## zirconium monosulfide (ZrS) (space group P4/nmm), under biaxial strain of +2% in the (001) plane, other dimensions fixed
HSE03 results
calculated energy gap: 0.00 eV
measured: unstrained ZrS (NaCl type, Fm-3m): band gap 0 eV (a metal, no gap)

## NaLiZnSnSe4 (space group Pc)
DFT-PBEsol results
εs: 8.6

## HfK2F4BrCl (space group Cm), external pressure of 1.5 GPa
DFT-PBEsol results
εs: 7.4

## chalcopyrite copper gallium telluride
DFT-PBEsol results
shear modulus (VRH average): 26.59 GPa
VRH-averaged elastic modulus E: 68.88 GPa
elastic stiffness constant C11: 79.34 GPa
elastic stiffness constant C12: 45.03 GPa
elastic stiffness constant C13: 44.57 GPa
elastic stiffness constant C33: 78.40 GPa
measured: Young's modulus 60.4 GPa (chalcopyrite, ultrasound)